First-principles data

Within PBEsol, a neutral O interstitial in HfZrCN in R3m (28-atom cell) is found to have an average DOS within approximately ±0.4 eV of the Fermi level of 0.207 states/eV per atom. A sheet of WMoO6 in Pm (2 layers) was studied in rev-vdW-DF2 (remark: doubtful), where its ionization potential (IP) equals 7.87 eV.